YIn2AlSb4 (space group I4/mmm) by PBEsol -> volume 27.2 Å³/atom